Simulation summary

Formula & Space group & Case & Functional & Electron affinity χ [eV] \\
\hline
ordered In₀.₅Ga₀.₅As₀.₅Sb₀.₅ & P3m1 & (112̄0) facet, 6.5 Å thin film & DFT-PBE & 4.45 \\
BaZn₂As₂ & - & (101) slab, ~8 Å thick, indexed on the ordered crystal's axes, outermost As replaced by P & DFT-PBEsol & 3.83 \\
TiSnO4 & Pmn21 & (100) surface, 4.6 Å film & PBEsol+U & 4.20 \\
PbTe & - & (001) slab, thickness ~10 Å, Sn replacing the outermost Pb atoms & DFT-PBEsol & 4.00 \\